Computed values

With r2SCAN+rVV10, we obtain for a C atom (bonded to 3 C and N) of intact adsorbed tBuNH2 on unpassivated silicon (100) in the p(2×2) tilted-dimer structure (coverage 0.85 per nm²) a shortest C–C bond length of 1.52 Å, a C-C bond length (max) of 1.53 Å, a bonded C–N distance of 1.53 Å and a height h above the top non-H atom of the adsorbate-free slab of 2.5 Å.

With r2SCAN+rVV10, we obtain for a C atom (in C9H15Pt; bonded to 3 C and Pt, and to Ru of the surface) of the adsorbed product of the step Pt(MeCp)Me3 → C9H15Pt* + H* (Pt(MeCp)Me3 dissociates at a C-H bond of the ring's methyl) on Ru(0001) surface with a 1/4 ML p(2×2) oxygen adlayer in hcp hollow sites (coverage 0.99 per nm²) (remark: the product may have lower forms) a shortest C–C bond length of 1.46 Å, a C-C bond length (max) of 1.48 Å, a bonded C–Pt distance of 2.42 Å, a length of the C-Ru bond to the substrate of 2.50 Å and a height h above the top non-H atom of the adsorbate-free slab of 1.3 Å.

With r2SCAN+rVV10, we obtain for a C atom (bonded to 3 C and Ru; one of 3 alike) of intact adsorbed (2,4-dimethylpentadienyl)(ethylcyclopentadienyl)ruthenium on amorphous SiO2 after drying, with 1.4 free OH/nm² and exposed, strained Si centers (coverage 0.69 per nm²) (remark: one small patch, and a learned potential made the glass; the surface is metastable, as it has a lower form) a shortest C–C bond length of 1.42 Å, a C-C bond length (max) of 1.50 Å, a bonded C–Ru distance of 2.24 Å and a height h above the top non-H atom of the adsorbate-free slab of 4.1 Å.

With r2SCAN+rVV10, we obtain for a C atom (bonded to 4 C) of intact adsorbed dicobalt hexacarbonyl tert-butylacetylene on Ir(111) surface with a 1/4 ML (2×2) oxygen overlayer in fcc hollow sites (coverage 0.98 per nm²) (remark: at best metastable, as a reacted form is lower) a shortest C–C bond length of 1.52 Å, a C-C bond length (max) of 1.54 Å and a height h above the top non-H atom of the adsorbate-free slab of 2.9 Å.

With r2SCAN+rVV10, we obtain for a C atom (in C7H10Pt; bonded to 3 C and Pt) of reacted Pt(MeCp)Me3 (split into C7H10Pt (on Co) and 2 × CH3 (on Co)) on bare Co(0001) (coverage 1.19 per nm²) (remark: other products may be lower) a shortest C–C bond length of 1.43 Å, a C-C bond length (max) of 1.50 Å, a bonded C–Pt distance of 2.27 Å and a height h above the top non-H atom of the adsorbate-free slab of 3.8 Å.

With r2SCAN+rVV10, we obtain for a C atom (bonded to 4 C) of intact adsorbed dicobalt hexacarbonyl tert-butylacetylene on bare non-crystalline InGaZnO4 (coverage 0.86 per nm²) (remark: one small patch, and a learned potential made the glass) a shortest C–C bond length of 1.50 Å, a C-C bond length (max) of 1.54 Å and a height h above the top non-H atom of the adsorbate-free slab of 2.6 Å.

With r2SCAN+rVV10, we obtain for a C atom (bonded to 3 C and Ru; one of 2 alike) of intact adsorbed Ru(EtCp)2 on bare α-Al2O3(0001) (coverage 0.73 per nm²) a shortest C–C bond length of 1.42 Å, a C-C bond length (max) of 1.50 Å, a bonded C–Ru distance of 2.21 Å and a height h above the top non-H atom of the adsorbate-free slab of 3.9 Å.

With r2SCAN+rVV10, we obtain for a C atom (in C4HF5, which has no bond to the surface; bonded to 2 C and F) of reacted hexafluorobutadiene (split into C4HF5 (with H from the slab, with no bond to the surface) and HF (with H from the slab, with no bond to the surface)) on O/TiN(111) (1 ML in bulk-continuation N sites, 1/3 of the O present as OH) (coverage 1.08 per nm²) (remark: an idealized termination; other products may be lower) a shortest C–C bond length of 1.33 Å, a C-C bond length (max) of 1.43 Å, a bonded C–F distance of 1.34 Å and a height h above the top non-H atom of the adsorbate-free slab of 3.5 Å.